4H-SiC, pair made of a vacancy on the silicon sublattice and a nitrogen atom occupying a carbon lattice site, C_h–Si_k site pair, total magnetization 1 μ_B (q = 0) and 2 μ_B (q = -1) by HISS (remark: may be a broken-symmetry spin state; such values missed their lab check) => PL band width W(0 K) for electron capture by the 0 state 0.33 eV, emission bandwidth at 0 K for hole capture by a center of charge -1 0.42 eV
monoclinic HfO2 [P21/c], N on O's site next to N on O's site, on the O site with 4 Hf neighbours at a mean 2.20 Å and the O site with 4 Hf neighbours at a mean 2.20 Å, net spin 0 μB at charge 0 and 1 μB at charge -1, in a metastable form at charge 0 by HISS (remark: one charge is never the lowest (negative U); a lower electronic state was found; the host also self-traps holes; such values missed their lab check) => emission bandwidth at 0 K for hole capture by a center of charge -1 0.53 eV